Calculated properties

r2SCAN run on missing O atom with 2 H atoms added, near the boundary of amorphous HfO2 on amorphous InGaZn4O7, within non-crystalline InGaZn4O7, 1.8 Å from interface no. 1 (remark: one site in one model; a lower structure may be missing; the passivant doesn't stay bonded at the defect; not checked against measurements) finished: total energy gain from adding 2 free H atoms, with the Fermi level at the top of the valence band of amorphous InGaZn4O7 = 8.71 eV, total binding energy with respect to 2 isolated H atoms (positive = stable), Fermi level at the middle of the a-InGaZn4O7 band gap = 7.39 eV, energy required to remove 2 H as free atoms, with EF at the CBM of amorphous InGaZn4O7 = 6.07 eV
HISS run on missing O atom with 2 H atoms added, near the boundary of amorphous HfO2 on amorphous InGa3Zn2O8, within non-crystalline InGa3Zn2O8, 1.4 Å from interface no. 1 (remark: one site in one model; includes a wider rearrangement of the stack; a lower structure may be missing; the passivant doesn't stay bonded at the defect; not checked against measurements) finished: E_bind(2 H) referenced to free atoms, positive for binding, q = +2 for both initial and final states = 6.13 eV, total energy gain from adding 2 free H atoms, with the Fermi level at the top of the valence band of amorphous InGa3Zn2O8 = 13.42 eV, total binding energy with respect to 2 isolated H atoms (positive = stable), Fermi level at the middle of the a-InGa3Zn2O8 band gap = 9.60 eV
r2SCAN run on missing O atom with 2 H atoms added, near the boundary of amorphous SiO2 on amorphous InGaZnO4, within non-crystalline SiO2, 5.6 Å from interface no. 1 (remark: one site in one model; not checked against measurements) finished: E_bind(2 H) referenced to free atoms, positive for binding, q = +2 for both initial and final states = 5.44 eV, E_bind(2 H) referenced to free atoms, positive for binding, q = 0 for both initial and final states = 5.12 eV